Calculated properties

rev-vdW-DF2 gives Cu(CH3) on the (111) surface of copper a net Bader charge of the adsorbate of -0.02 e, an adsorption-induced work function change at a coverage of one adsorbate per 0.9 nm² of 0.08 eV and a wavenumber of the stiffest harmonic adsorbate mode of 3044 cm-1.
r2SCAN+rVV10 gives one H2O molecule in a-SiOₓ (x = 1.75, Si40O70 model) (at rest in the lowest-energy site of one cell, centered 2.82 Å from the nearest atom of the pristine glass, shortest contact H–O 2.11 Å) (remark: the glass is a bond-switching model) a maximum guest harmonic frequency in the frozen-host approximation of 3810 cm-1, a 2nd largest harmonic wavenumber of the guest species with the host immobilized of 3690 cm-1, a 3rd highest guest harmonic frequency in the frozen-host approximation of 1620 cm-1, a harmonic vibrational frequency of the guest's 4th highest mode with the glass atoms frozen of 450 cm-1, a harmonic vibrational frequency of the guest's 5th highest mode with the glass atoms frozen of 380 cm-1 and a harmonic vibrational frequency of the guest's 6th highest mode with the glass atoms frozen of 330 cm-1.